| formula | case | theory | remark | bond length O-Ti [Å] | bond length O-Ti (to the adsorbate) [Å] |
|---|---|---|---|---|---|
| hydroxylated anatase TiO2 (001) facet with 4.7 singly coordinated OH groups per nm² | surface O atom (bonded to Ti, and to Ti of the adsorbate; 0.3 Å above the adsorbate-free surface's top heavy atom) beside the adsorbed product of the step O-H* + Ti(OEt)4 → O-Ti(OEt)3* + EtOH, adsorbate coverage of 0.78 per nm² | r²SCAN+rVV10 | the real surface's full reconstruction is left out; the product may have lower forms | 1.79 | 1.84 |